Calculations on GaIn₃S₄ (No. 6) with GGA-PBEsol yield an aggregate compressional wave velocity VP of 3.540 km/s, a polycrystalline shear wave velocity of 2.092 km/s and a Debye temperature ΘD from the average sound velocity of 245.4 K.
Calculations on LaBa₂O₃F (No. 129) with r²SCAN (remark: without LO-TO splitting) yield a highest Γ-point phonon frequency of 555 cm-1.